Computed values

Within hybrid DFT (HSE06), Rb2Cu2TiS4 in P42/mcm is found to have a calculated minimum direct energy gap of 3.00 eV.
Within a learned potential, which relaxed it where DFT didn't, CoO8Sr3W in Cm, #8 is found to have a MLFF-relaxed volume of 14.57 Å³/atom, a formation energy of the structure optimised solely with a machine-learnt potential of -2.479 eV atom⁻¹ and an energy above hull (E_hull) from relaxation with only a machine learning interatomic potential of 132 meV/atom.
Within r2SCAN+U+rVV10, Cs2MnBr2Cl4 in I4/mmm is found to have a largest atom-resolved magnetic moment of 3.27 Bohr magnetons, a spontaneous magnetization of 0.00 T and an E(lowest non-FM order) − E(FM) of -4 meV per magnetic atom.
Au3LiNa4O4 in Pmn21, #31 was studied in DFT (r2SCAN), where its ρ equals 6.36 g/cm³ and its cohesive energy E_c equals 3.41 eV atom⁻¹.
Within DFT (PBE), Zn3Be2O5 in P21 is found to have a ρ of 4.97 g/cm³, a signed distance to the hull of all other phases (positive above) of 36 meV/atom and a cohesive energy E_c of 4.55 eV atom⁻¹.
Within r2SCAN+rVV10, HfNBr in Pmmn is found to have a bulk modulus B of 46 GPa.
Eu2F2Te in I4/mmm, #139 was studied in r2SCAN+U, with Eu²⁺ and U = 5 eV, where its r2SCAN+U band gap including 4f electrons equals 2.00 eV.
Cs3O3PS in P21/m, #11 (gap: HSE06, wavelength: 589, thickness: 500) was studied in r2SCAN with independent particles and HSE06's gap, where absorption reaches 1 per μm, where its absorption onset (α = 1 μm⁻¹) equals 5.28 eV.